formula  symmetry  functional  result
B19 MoIr  -  r2SCAN  interband part of Im ε(ω) at a photon energy of 0.5 eV 32; interband part of Im ε(ω) at a photon energy of 0.75 eV 23; interband part of Im ε(ω) at a photon energy of 1 eV 24; interband part of Im ε(ω) at a photon energy of 1.25 eV 23; interband part of Im ε(ω) at a photon energy of 1.5 eV 26; interband part of Im ε(ω) at a photon energy of 2 eV 27
Hf4 Ru5 Sn1  P4/mmm, tetragonal  r2SCAN  occupation n_5p per Sn atom 2.6; occupied Sn 5p band center relative to the Fermi level -4.65 eV